Computed values

triclinic C10H8FNO2S (space group P-1) / r²SCAN (remark: doubtful: it includes the strain energy of another functional's geometry) / formation energy per atom -0.20 eV per atom
orthorhombic Ti3Ir (space group Immm) / r²SCAN / formation energy per atom -0.62 eV per atom
NaAgPbSe2 (space group P2/c) / BEEF-vdW (remark: doubtful: it includes the strain energy of another functional's geometry) / formation energy per atom -0.56 eV per atom
monoclinic WInOBr4 (space group C2/m) / LDA / formation energy per atom -1.42 eV per atom
monoclinic Cu2Al2SeTe3 (space group C2) / MS2 (remark: doubtful: it includes the strain energy of another functional's geometry) / formation energy per atom -0.41 eV per atom
rhombohedral HfTiSnS6 (space group R-3), R-3 order with 0% unlike pairs / MACE-MPA-0+D3(BJ) (machine-learned potential) (remark: doubtful: it relaxed to a cell whose proportions differ from the given one's by over 8%) / formation energy per atom -1.15 eV per atom
rhombohedral Sb2S3 (space group R-3c) / PBEsol (remark: doubtful: it relaxed to a cell whose proportions differ from the given one's by over 8%) / formation energy per atom -0.22 eV per atom [experimental value: Sb2S3 (amorphous): formation enthalpy = -35.2 kcal/mol (298 K, orange form)]
Ti3Cu5 (space group Cmmm) / PBEsol / formation energy per atom 0.00 eV per atom
BaAl2SnO6 (space group P4/mmm) / SevenNet-l3i5 (machine-learned potential) / formation energy per atom -2.19 eV per atom
rhombohedral CaIn2SrCl6 (space group R3) / r²SCAN / formation energy per atom -2.02 eV per atom
NaHgSe (space group C2/m) / HSE06 (remark: doubtful: it includes the strain energy of another functional's geometry) / formation energy per atom -0.67 eV per atom
SnGe3C6 (space group I-4m2) / r²SCAN / formation energy per atom 0.86 eV per atom